[RPBE ΔSCF on r2SCAN+rVV10 geometries] uncovered (110) face of molybdenum, surface Mo atom (bonded to 10 Mo, and to Cl and Al of the adsorbate; 0.1 Å above the adsorbate-free surface's top heavy atom) beside intact adsorbed AlMeCl2, adsorption density 0.89 nm⁻² (remark: its lab check passed, but had no case like this; at best metastable, as a reacted form is lower): Mo 3d5/2 core-level binding energy relative to EF (calibrated against one experimental peak) = 227.87 eV, XPS chemical shift of Mo 3d5/2 from the substrate component = -0.03 eV